Computed values

Al4Ca (space group I4/mmm), randomly placed Al vacancies, 6.0 per 100 lattice sites, or 8% of the Al sites, atoms at rest, averaged over directions by LDA + Kubo-Greenwood on PBEsol geometries (remark: not checked against measurements; the lattice partly rebuilt itself on relaxing; a cell changed shape, which a film might not allow) -> electrical resistivity in the T → 0 limit 59.9 uOhm cm, concentration-normalised residual resistivity of the defects 10 μΩ cm per % of sites